Ba<sub>3</sub>Zn<sub>3</sub>SbAs<sub>2</sub>H<sub>3</sub> (R3, rhombohedral) was studied in PBEsol+D3(BJ), where its cell volume per atom equals 20 Å3/atom. Nb<sub>3</sub>W<sub>3</sub>Ge<sub>2</sub>Si (P-62m, hexagonal) was studied in r²SCAN, where its cell volume per atom equals 16 Å3/atom.